DFT results

crystal; space group; system; method; remark; result
InGaZnO4 (IGZO); P2/m, no. 10; defect pair of a magnesium-for-zinc substitution and an aluminum-for-gallium substitution, ordered rows of gallium and zinc, defect charge 0; r²SCAN; such values missed their lab check; "ΔEB(O 1s) w.r.t. perfect bulk (initial-state approx., 1 atom, 3.3 Å from defect center) -0.23 eV; ΔEB(O 1s) w.r.t. perfect bulk (initial-state approx., 1 atom, 3.5 Å from defect center) -0.23 eV"
monoclinic HfO2; P21/c; Pb on Hf's site, charge -2; r²SCAN; such values missed their lab check; "ΔEB(O 1s) w.r.t. perfect bulk (initial-state approx., 1 atom, 2.2 Å from defect center) -0.69 eV; ΔEB(O 1s) w.r.t. perfect bulk (initial-state approx., 1 atom, 2.3 Å from defect center) -0.86 eV; initial-state O 1s BE shift vs. the perfect crystal (avg. of 2 atoms, 2.4 Å from defect center) -0.71 eV; average initial-state O 1s core-level shift (CLS, binding-energy scale) from pristine bulk for 2 atoms in the shell 2.5 Å from the defect center, lower in value of the shell's 2 environments -0.82 eV; initial-state O 1s core-level shift (CLS, binding-energy scale) from pristine bulk for one atom in the shell 2.5 Å from the defect center, higher in value of the shell's 2 site classes -0.65 eV; ΔEB(O 1s) w.r.t. perfect bulk (initial-state approx., 1 atom, 3.6 Å from defect center) -0.43 eV"